Simulation summary

Br4GeMn (C2/m) (keeping the MnGeCl4 lattice) was studied in LDA+U, where its largest single-site spin moment (m_max) equals 4.533 μ_B.
Within PBE+U, O3TiV (R3c) is found to have a largest single-site spin moment (m_max) of 2.450 μ_B.
Within rMS-RPBEl, Na2FeH4 (I4/mmm) (remark: doubtful: the cell isn't fully relaxed) is found to have a largest single-site spin moment (m_max) of 0.000 μ_B.
CrMn3Ta2 (R-3m) (120° spin structure) was studied in WC, where its largest single-site spin moment (m_max) equals 0.026 μ_B.
CrN5Ti2Zr2 (Cm) (↑↑ spin arrangement) was studied in DFT-PBEsol, where its largest single-site spin moment (m_max) equals 1.838 μ_B, its DOS within ~0.4 eV of E_F equals 0.371 states/eV per atom and its spin polarisation near the Fermi level equals -5.75 %.
Within HSE03, iron antimonate (I4_1md) (biaxially strained by -1.2% in the (001) plane) (remark: doubtful: the result may have an error that comes from the set-up or the analysis) is found to have a largest single-site spin moment (m_max) of 4.147 μ_B.
GaLa2NiO6 (C2/m) ((010)-layered antiferromagnetic order) was studied in DFT (r2SCAN), where its largest single-site spin moment (m_max) equals 0.871 μ_B and its ΔE relative to the ferromagnetic (FM) start equals 12.42 meV per Ni atom.
Na3CrI6 (P-31c) was studied in PBE0, where its largest single-site spin moment (m_max) equals 3.241 μ_B.
C10H24N2NiO6 (C2) (at p = 2 GPa) was studied in hybrid DFT (HSE06), where its largest single-site spin moment (m_max) equals 1.735 μ_B.
Within LDA+U, chromium selenide bromide (C2/m) (moments aligned ↑↑↓) is found to have a largest single-site spin moment (m_max) of 3.097 μ_B and an E − E(FM start) of 92.66 meV per Cr atom.
A-site-ordered spinel Cr4CuInSe8 (↑↑ spin arrangement) was studied in DFT (r2SCAN), where its largest single-site spin moment (m_max) equals 2.922 μ_B.
Within BEEF-vdW, Cr2AgSe4 (Fd-3m) (spins parallel) is found to have a largest single-site spin moment (m_max) of 2.972 μ_B.
ClNdO4Y2 (P4/mmm) was studied in DFT-PBEsol, where its largest single-site spin moment (m_max) equals 2.756 μ_B.
Within DFT (LDA), Ba2IrScO6 (Fm-3m) (remark: doubtful: a missing or small moment may come from starting with too little spin, or none) is found to have a largest single-site spin moment (m_max) of 0.000 μ_B.
MnS6F2 (C2/m) (spins alternating (110) planes) was studied in r2SCAN+rVV10, where its largest single-site spin moment (m_max) equals 4.552 μ_B and its E − E_FM (FM-initialized reference) equals -22.18 meV per Mn atom.
CuAs2O6 (P-1) (-1.6% uniaxial strain along [010]) was studied in HSE06+D3, where its largest single-site spin moment (m_max) equals 0.723 μ_B, its energy difference ΔE with respect to the unstrained lattice equals 1.820 meV/atom and its applied uniaxial stress (σ > 0 for tension) equals -2.430 GPa.